antifluorite dimagnesium carbide, Rh dopant on a Mg site, 2.5% Rh doping
functional: vdW-DF-cx
remark: doubtful: the cell's symmetry or starting geometry may have kept it from a lower structure
net spin moment of the cell: 2.981 μB
largest spin moment on one atom: 1.060 μB